Computed values

K2Ag2SeTe in P-6m2 / r²SCAN / volume: 30 Å^3/atom